Calculated properties

| formula | symmetry | case | theory | result |
|---|---|---|---|---|
| SrBiO5N | No. 8 | - | r2SCAN | maximum thickness-shear-mode (TSM) coupling coefficient k² 0.7 %; largest effective e31 of a substrate-clamped film 0.15 C m⁻²; highest piezoelectric harvester figure of merit 0.19 GPa |
| Ga2S3 (gallium sesquisulfide) | No. 44 | n-type carriers | r²SCAN + SOC | max. power factor/τ (T = 300 K) 7.4 ×10¹⁰ W/(m K² s); max. power factor/τ (T = 600 K) 24 ×10¹⁰ W/(m K² s); max. power factor/τ (T = 900 K) 46 ×10¹⁰ W/(m K² s) |
| CdBa2S3 | No. 62 | at 300 K | r²SCAN+rVV10 | lattice contribution to the thermal conductivity 2.0 W/m·K; phonon thermal conductivity of the isotopically pure crystal 2.0 W/m·K; κL at 100 nm grain size 1.4 W/m·K; lattice thermal diffusivity 1.4 mm²/s; volumetric heat capacity at constant volume 1.41 MJ/(m³ K); heat-capacity-weighted relative anharmonic linewidth (% of phonon frequency) 2.2 |
| σ-nickel diphosphate | - | - | r²SCAN+U | vibrational free energy at 50 K 92 meV per atom; vibrational free energy at 100 K 91 meV per atom; vibrational free energy at 200 K 84 meV per atom; vibrational free energy at 298 K 71 meV per atom; vibrational free energy at 600 K -1 meV per atom; vibrational free energy at 1000 K -147 meV per atom |